Crystal & Functional & Remark & Electron injection barrier [eV] & Hole injection barrier [eV] \\
\hline
YPt$_2$ on 6H-SiC(000$\bar{1}$) & r²SCAN with HSE06 band edges & this method failed its lab check & 0.96 & 1.95 \\
Ni$_3$Sn$_4$(100) on a BaCu$_4$S$_3$(010) substrate & r²SCAN+rVV10 with HSE06 band edges & this method failed a lab check: a barrier's change between two metals on one substrate & 0.07 & 0.80 \\
Y$_5$Ge$_3$ on ZnO(000$\bar{1}$) & r²SCAN with HSE06 band edges & this method failed its lab check & 0.13 & 2.37 \\
Ir$_2$Si on SiGe(100) & r²SCAN with HSE06 band edges & - & 0.77 & 0.26 \\
PtIn$_2$ on InGaP$_2$(110) & r²SCAN with HSE06 band edges & this method failed its lab check & 1.02 & 0.71 \\
P42/mnm IrO2(100) on R-3m RbLaSe2(10-14) & r²SCAN+rVV10 with HSE06 band edges & this method failed a lab check: a barrier's change between two metals on one substrate & 1.43 & 1.44 \\
CrP2 on SiGe(001) & r²SCAN with HSE06 band edges & this method failed its lab check & 0.56 & 0.47 \\
RuAl(100) on an AlGaAs$_2$(100) [zincblende (110)] substrate & r²SCAN+rVV10 with HSE06 band edges & this method failed a lab check: a barrier's change between two metals on one substrate & 0.94 & 0.81 \\